Calculated properties

Y3Ge (space group Cmcm) by r2SCAN -> volume 28.6 Å³/atom
Mg2TaO4 (space group P1), without spin polarization by r2SCAN -> volume 11.3 Å³/atom
Sr2MgAlN3 (space group P21/c) by r2SCAN -> volume 14.9 Å³/atom
BiSnF5 (space group P4mm) by r²SCAN+rVV10 -> volume 15.0 Å³/atom